Calculated properties

Formula  Case  Method  Remark  Change in the ideal tensile strength from the perfect crystal's (that being pulled the same way in its smallest cell) [%]
Σ7 (321)[-111] symmetric tilt grain boundary in fcc Cu  tensile test normal to the boundary, 0 K, zero in-plane strain, 50-site bicrystal, min. width 4.4 Å, GB separation 12 Å  PBEsol  not checked against measurements  -24.3